DFT results

Ag2InGaSe4 (space group I-4)
functional: DFT-PBEsol
wavenumber of the lowest-lying optical phonon at the Brillouin zone centre (negative if imaginary): 25.22 1/cm

ordered InAs0.625Sb0.375 (space group R3m)
functional: DFT-PBEsol
remark: metallic, and in good metals electrons carry most of the heat; the lattice part leaves out scattering by electrons, so may be too high
wavenumber of the lowest-lying optical phonon at the Brillouin zone centre (negative if imaginary): 19.39 1/cm
κl,avg (300 K): 7.966 W/mK
lattice thermal conductivity κ⊥ (normal to c) at 300 K: 8.494 W/mK
c-axis lattice thermal conductivity at 300 K: 6.910 W/mK
Tr(κL)/3 at 300 K with zero isotopic mass variance: 7.986 W/mK